Calculated properties

At the r²SCAN+rVV10 level, benjaminite Ag₃Bi₇S₁₂ shows a formation energy of -0.39 eV per atom.

At the DFT-r2SCAN level, the Y₂Au₂In (211) surface (P4/mbm, tetragonal) shows an E_vac − EF of 3.54 eV.

According to r²SCAN+U, the double perovskite NiMnIn₂O₆ (111) surface has a surface energy of 1.33 J m⁻².

At the r²SCAN+rVV10 level, SiS2 (P21/c) shows a highest principal lattice thermal conductivity (LTC) at room temperature from an r2SCAN phonon BTE calculation of 2.94 W/(m K).